DFT results

Crystal	Space group	Case	Functional	Remark	Result	expt.
Ba2Zn2SiSn	P-6m2	-	DFT (LDA)	-	density of states within about 0.2 eV of the Fermi level 0.283 states/eV per atom	-
Tl2HgSiTe4	I-42m	neutral Hg monovacancy, 32-atom cell	r2SCAN+rVV10	doubtful: the moment doesn't fit the electron count, so bands are partly filled on this k-mesh	net spin moment of the cell 1.132 μB; largest spin moment on one atom 0.114 μB	-
Cs2KMoCl6	Fm-3m	-	DFT (LDA)	doubtful: it includes the strain energy of another functional's geometry	energy of formation -1.71 eV/atom	-
MoPt5Cu4	P4/mmm	(110) surface, 5.8 Å film	vdW-DF-cx	doubtful: it includes the strain energy of another functional's geometry	surface energy 2.62 J/m2	-
Ca4InSb	P4/mmm	(101) surface, 12.9 Å film	DFT-PBEsol	-	density of states within about 0.2 eV of the Fermi level 0.327 states/eV per atom	-
Co8Al	I4/mmm	(100) surface, 11.1 Å film	DFT-HSE06	-	calculated band gap 0.00 eV	-
NbSiSb	P4/nmm	-	HISS	-	calculated band gap 0.00 eV	-
CdHgZn2Se4	P1	Ga substituting for Zn (site 2 of 2), 1 in 8	DFT-HSE06	-	calculated widest gap near the Fermi level 0.945 eV; calculated gap between filled and empty levels 0.000 eV	-
SnSSe	C2/m	freestanding sheet, 1 layer	SevenNet-l3i5+D3(BJ) (machine-learned potential)	-	cleavage energy 0.34 J/m2	-
Sr2MoAlO6	Fm-3m	-	DFT (LDA)	-	density of states within about 0.4 eV of the Fermi level 0.411 states/eV per atom; spin polarisation near the Fermi level 22.67 %; largest spin moment on one atom 0.470 μB	-
RuCo2Ni2Al5	Cm	(11-20) surface, 4.1 Å film	DFT-r2SCAN	-	mean distance to the nearest neighbour 2.470 Å; distance between the film's outermost nuclei 2.210 Å; shortest distance between two atoms 2.449 Å	-
V4W	R-3m	(0001) surface, 13.0 Å film	DFT (LDA)	doubtful: it includes the strain energy of another functional's geometry	surface energy 3.22 J/m2	-
AuAgIn	P3m1	Zn substitutional on In (site 4 of 4), 1 in 16	PET-OMat-S (machine-learned potential)	-	substitution energy -0.08 eV	-
rock salt ScS	Fm-3m	-	SOGGA	-	density of states within about 0.4 eV of the Fermi level 0.520 states/eV per atom	-
HfZr2Ti4N7	R3m	B substitutional on N (site 7 of 7), 14.3% B	r2SCAN+SOC	-	density of states within about 0.4 eV of the Fermi level 0.358 states/eV per atom	-
Au3Cu	Pm-3m	Pb substituting for Au, 1 in 24	DFT-HSE06	-	density of states within about 0.4 eV of the Fermi level 0.254 states/eV per atom	-
Zr4S7Se	-	P substituting for S (site 3 of 3) in a sheet, 1 in 21	DFT-r2SCAN	-	lattice constant a 7.395 Å; height between the outermost atoms 3.146 Å; mean distance from the doped site to its 3 nearest neighbours 2.553 Å; change in area per atom -0.502 %	-
Pd8In	I4/mmm	(110) surface, 5.9 Å film	DFT-PBEsol	-	density of states within about 0.2 eV of the Fermi level 1.384 states/eV per atom	-
4H-AgI	P63mc	-	DFT-r2SCAN	-	hole mass (harmonic mean over directions) 0.834 m_e	-
NaAlSi	P4/nmm	(100) surface, 6.2 Å film	r2SCAN+D3(BJ)	-	density of states within about 0.2 eV of the Fermi level 0.293 states/eV per atom	-
Pt4Cu	I4/m	(100) surface, 9.1 Å film	MACE-MPA-0 (machine-learned potential)	-	surface energy 2.08 J/m2	-
RbMgAuTe2	C2/m	neutral Mg vacancy, 30-atom cell, from the pure elements	SG4	doubtful: it includes the strain energy of another functional's geometry	defect formation energy 2.50 eV	-
Hf2Zr2S5Se3	P3m1	neutral S self-interstitial, 36-atom cell	HSE06+D3(BJ)	-	calculated widest gap near the Fermi level 1.144 eV; calculated gap between filled and empty levels 1.144 eV	-
α-PbO	-	Y substitutional on Pb, 1 in 16	DFT-HSE06	-	calculated widest gap near the Fermi level 1.771 eV; calculated gap between filled and empty levels 0.022 eV; net spin moment of the cell 0.999 μB; largest spin moment on one atom 0.173 μB	undoped PbO (tetragonal, P4/nmm): band gap 1.9 eV (indirect)